We ran DFT-r2SCAN on ScNiRh4Ga2 [P4/mmm] and found that its Bader partial charge averaged over Sc sites is 1.57 e, its Bader partial charge averaged over Ni sites is 0.27 e, its Bader partial charge averaged over Rh sites is -0.69 e and its Bader partial charge averaged over Ga sites is 0.46 e.
When ZrAl2 [P63/mmc] is calculated with DFT-r2SCAN, the Bader partial charge averaged over Zr sites is 0.95 e and the Bader partial charge averaged over Al sites is -0.47 e.
We ran DFT-r2SCAN on orthorhombic Gd$_2$FrF$_7$ [No. 65] and found that its Bader partial charge averaged over Fr sites is 0.95 e, its Bader partial charge averaged over Gd sites is 2.35 e and its Bader partial charge averaged over F sites is -0.81 e.
When Rb2(H3PO4)(SeO4) [Pc] is calculated with DFT-r2SCAN, the Bader partial charge averaged over Rb sites is 0.91 e, the Bader partial charge averaged over H sites is 0.67 e, the Bader partial charge averaged over P sites is 3.87 e, the Bader partial charge averaged over Se sites is 2.95 e and the Bader partial charge averaged over O sites is -1.33 e.
We ran r2SCAN+rVV10 on monoclinic LaRb$_3$Br$_6$ [No. 14] and found that its Bader partial charge averaged over Rb sites is 0.85 e, its Bader partial charge averaged over La sites is 2.02 e and its Bader partial charge averaged over Br sites is -0.76 e.
When orthorhombic PtRh$_4$Ca$_2$B$_4$ [No. 69] is calculated with DFT-r2SCAN, the Bader partial charge averaged over Ca sites is 1.43 e, the Bader partial charge averaged over Rh sites is -0.45 e, the Bader partial charge averaged over Pt sites is -0.90 e and the Bader partial charge averaged over B sites is -0.04 e.
We ran DFT-r2SCAN on Fe5ZnAl2 [I4/mmm] and found that its Bader partial charge averaged over Fe sites is -0.50 e, its Bader partial charge averaged over Zn sites is -0.09 e and its Bader partial charge averaged over Al sites is 1.30 e.
When triclinic VPb$_2$CsBr$_8$ [No. 2] is calculated with r2SCAN+U+rVV10, the Bader partial charge averaged over Cs sites is 0.87 e, the Bader partial charge averaged over Pb sites is 1.21 e, the Bader partial charge averaged over V sites is 1.63 e and the Bader partial charge averaged over Br sites is -0.61 e.
We ran DFT-r2SCAN on orthorhombic VCdCuO$_4$ [No. 63] and found that its Bader partial charge averaged over Cu sites is 0.82 e, its Bader partial charge averaged over Cd sites is 1.40 e, its Bader partial charge averaged over V sites is 2.23 e and its Bader partial charge averaged over O sites is -1.11 e.
When Cu5GaGe [Cmcm] is calculated with DFT-r2SCAN, the Bader partial charge averaged over Cu sites is -0.03 e, the Bader partial charge averaged over Ga sites is 0.28 e and the Bader partial charge averaged over Ge sites is -0.11 e.
We ran r2SCAN+rVV10 on monoclinic TlNaRb$_2$Cl$_6$ [No. 14] and found that its Bader partial charge averaged over Rb sites is 0.88 e, its Bader partial charge averaged over Na sites is 0.88 e, its Bader partial charge averaged over Tl sites is 1.42 e and its Bader partial charge averaged over Cl sites is -0.68 e.
We ran DFT-r2SCAN on Y3CuAu2Cd2In [Amm2] and found that its Bader partial charge averaged over Y sites is 1.73 e, its Bader partial charge averaged over Cu sites is -0.66 e, its Bader partial charge averaged over Au sites is -1.74 e, its Bader partial charge averaged over Cd sites is -0.36 e and its Bader partial charge averaged over In sites is -0.31 e.